{"compound": "InGaSSe", "space_group": "Cm", "system": "(001) plane strained biaxially by -0.75%", "method": "MACE-MPA-0+D3(BJ) (machine-learned potential)", "E_strain [meV/atom]": 0.322, "⟨σ∥⟩ (tension positive) [GPa]": -0.275}
{"compound": "Rh3Al", "space_group": "I4/mmm", "method": "PBEsol", "electron-phonon resistivity at 300 K [μΩ cm]": 36.3}
{"compound": "Zn5S4Te", "space_group": "P3m1", "method": "PBEsol", "min. optical phonon freq. at Γ (imag. as negative) [1/cm]": 22.53}
{"compound": "HgHCl", "space_group": "P1", "method": "optB88-vdW", "remark": "without LO-TO splitting", "top zone-centre optical mode [1/cm]": 4170}
{"compound": "Y4SiGe3O14", "space_group": "Pm", "method": "HSE06", "calculated band-gap energy [eV]": 5.86}
{"compound": "La2Ir2Ag", "space_group": "Immm", "system": "cell parameters taken from La2Ir2Cu", "method": "r2SCAN", "density of states within about 0.2 eV of the Fermi energy [states/eV per atom]": 0.639, "free-carrier plasma energy averaged over all directions [eV]": 4.085, "(ρλ)_avg over directions [10⁻¹⁶ Ω m²]": 14.90}
{"compound": "TaPO5", "space_group": "P4/nmm", "system": "at 5 GPa", "method": "PBEsol", "min. optical phonon freq. at Γ (imag. as negative) [1/cm]": -74.23, "average ε∞": 4.129, "n_avg (long-wavelength limit, mean over directions)": 2.032, "optical birefringence (extraordinary minus ordinary)": 0.092}
{"compound": "SnSi3", "space_group": "Imm2", "method": "PBEsol", "min. optical phonon freq. at Γ (imag. as negative) [1/cm]": 42.39}
{"compound": "BSi2As", "space_group": "I-42d", "method": "HLE17", "harmonic mean of the directional hole effective masses [mₑ]": 0.278}
{"compound": "Hf6VMoSi4", "space_group": "C2/m", "method": "r2SCAN", "remark": "doubtful: the average over energy may be far from the value at the Fermi level itself, and can even change the other way", "density of states within about 0.4 eV of the Fermi energy [states/eV per atom]": 0.608}
{"compound": "KCdBiCl6", "space_group": "P312", "method": "HSE06", "remark": "without LO-TO splitting", "top zone-centre optical mode [1/cm]": 249}
{"compound": "spinel ZnGa2O4", "space_group": "Fd-3m", "method": "GLLB-SC", "calculated band-gap energy [eV]": 4.70}
{"compound": "NbSiC", "space_group": "P4/nmm", "method": "PBEsol", "remark": "without LO-TO splitting", "top zone-centre optical mode [1/cm]": 736}
{"compound": "MgCd4S2Se3", "space_group": "R3m", "system": "ε_[0001] = -3%, uniaxial", "method": "PBEsol", "remark": "doubtful", "average ε∞": 6.713, "n_avg (long-wavelength limit, mean over directions)": 2.591}
{"compound": "Ca3V2O8", "space_group": "C2/m", "method": "r²SCAN+D3(BJ)-ATM", "volume per atom [Å^3/atom]": 12.8}
{"compound": "Al", "space_group": "Cmcm", "method": "r2SCAN", "D_calc [g/cc]": 2.597, "average distance from each atom to its closest neighbor [Å]": 2.744, "a [Å]": 2.811, "unit-cell edge length b [Å]": 8.577, "c-axis lattice parameter [Å]": 2.863, "average nearest-neighbor distance at the 8-coordinate Al site [Å]": 2.787, "measured": "Al (phase not stated): density 2.7 g/cm³ (293 K, cubic)"}